DFT results

GaSb (gallium(III) antimonide), interstitial Cu atom, net charge +1 e; r2SCAN; on-site force constant of Cu along the softest direction: 0.9 eV/Å²; intermediate principal value of the onsite force-constant tensor Φii of the copper atom: 4.3 eV/Å²; on-site IFC of Cu (stiffest axis): 4.3 eV/Å²